{"compound": "a Si dangling bond (backed by three O) near the interface of SiO2 on Si(001)", "system": "3.1 Å into the amorphous SiO2 from interface 1, total charge 0, reaction: Si• + HCl → Si-Cl + H", "method": "HISS", "remark": "one path at one site in one model; not checked against measurements", "energy of the initial state relative to the neutral dangling bond alone and HCl in the gas [eV]": -0.08, "energy of the transition state relative to the neutral dangling bond alone and HCl in the gas [eV]": 0.51, "energy of the final state relative to the neutral dangling bond alone and HCl in the gas [eV]": -0.50, "reaction energy from separated reactants to separated products [eV]": -0.54}